[r2SCAN] ZrO2 (space group Pca21), (110) surface, 10.9 Å film: ionization potential (IP) = 5.9 eV